Simulation summary

amorphous SiO2 with 4.1 OH per nm², reaction O-H* + Ru(chd)(CO)3 → O-Ru(CO)3(chd·H)* (Ru(chd)(CO)3 = tricarbonyl(1,3-cyclohexadiene)ruthenium) at a full inhibitor layer of trimethoxy(propyl)silane (bound by Si(nPr)(OMe)3 + H* → SiC5H13O2* + CH4O; 2.8 per nm²), less one molecule per cell,, 1.45 nm² cell; optB88-vdW//r²SCAN+rVV10 (remark: not checked against measurements; one patch of a glass that a learned potential made; the slab has a lower form); E$_{TS}$ relative to the separated reactants: 0.65 eV; transition-state energy relative to the adsorbed state: 1.63 eV; change in transition-state energy due to the inhibitor (inhibited − uninhibited, most favorable site on each): 1.00 eV; ΔE, separated reactants → adsorbed products: 0.34 eV